rhombohedral dibismuth tritelluride (R-3m, #166), Sc_Bi
functional: r²SCAN+rVV10
d_min(Sc–Te), q = 0: 2.97 Å
Δr(Sc) from the lattice site, q = 0: 0.22 Å